First-principles data

Q: What does MACE-MPA-0 (machine-learned potential) give for Al2NAs (space group No. 31) (remark: doubtful: it relaxed to a cell whose proportions differ from the given one's by over 8%; without LO-TO splitting)?
A: The ω_max(Γ) is 581 cm^-1.

Task: estimate the PBEsol result for CoNi3SiPb3 (space group No. 6).
Answer: average distance from the Pb site to its first coordination shell 2.823 angstrom

Task: estimate the GW (G0W0 from PBE) result for In2ScYN4 (space group No. 8) (+4.5% shear strain between [001] and [010]).
Answer: computed energy gap 1.66 eV

Q: What does B3LYP give for HgCd4Mg3Se8 (space group No. 6) (-1% biaxial strain in the (010) plane)?
A: The computed energy gap is 2.27 eV.